Computed values

We ran hybrid DFT (HSE06) on tetragonal NaSr$_2$BiTe [P4/nmm] and found that its computed band-gap energy is 1.09 eV.